Simulation summary

Compound & Case & Theory & Remark & Bond strength (BDE, 0 K) [eV] \\
\hline
gas-phase dissociation Ti(OMe)4(OMe2) → Ti(OMe)4 + Me2O & - & B2GP-PLYP-D3(BJ)//ωB97X-D3(BJ) & not checked against measurements & 0.39 \\
the gas-phase dissociation MnCp(CO)2(N2) → Mn(CO)2(N2) + Cp & - & B2GP-PLYP-D3(BJ)//ωB97X-D3(BJ) & not checked against measurements; the double hybrid and the other functionals disagree; spin-contaminated & 6.18 \\
gas-phase dissociation WHEt5 → WHEt4 + C2H5 & - & PBE0-D3(BJ)//ωB97X-D3(BJ) & not checked against measurements & 1.46 \\
the gas-phase dissociation YH(tBu)2 → Y(tBu)2 + H & - & PBE0-D3(BJ)//ωB97X-D3(BJ) & not checked against measurements & 2.92 \\
gas-phase dissociation SnMe3(SMe) → SnMe2(SMe) + CH3 & - & CCSD(T)//ωB97X-D3(BJ) & not checked against measurements & 2.92 \\
the gas-phase dissociation Mo(vtms)(CO)5 → Mo(CO)5 + SiMe3(vinyl) & vtms: vinyltrimethylsilane & ωB97M-V//ωB97X-D3(BJ) & not checked against measurements & 1.26 \\
gas-phase dissociation AlCl2(NHtBu) → AlCl2 + NHtBu & - & CCSD(T)//ωB97X-D3(BJ) & not checked against measurements & 4.36 \\
gas-phase dissociation Zr(NMe2)3(OSiH3) → Zr(NMe2)2(OSiH3) + NMe2 & - & PBE0-D3(BJ)//ωB97X-D3(BJ) & not checked against measurements & 3.64 \\
the gas-phase dissociation MoF5(SH) → MoF4(SH) + F & - & CCSD(T)//ωB97X-D3(BJ) & not checked against measurements; some of this molecule's thresholds have a large triples correction & 3.05 \\
gas-phase dissociation CoCp(thf) → Co(thf) + Cp & thf: tetrahydrofuran & r2SCAN-D4//ωB97X-D3(BJ) & not checked against measurements & 3.44 \\
gas-phase dissociation Ti(OMe)4(SMe2) → Ti(OMe)4 + Me2S & - & r2SCAN-D4//ωB97X-D3(BJ) & not checked against measurements & 0.33 \\
the gas-phase dissociation SiCl3(hmds) → SiCl3 + hmds & hmds: bis(trimethylsilyl)amido & ωB97M-V//ωB97X-D3(BJ) & not checked against measurements & 4.91 \\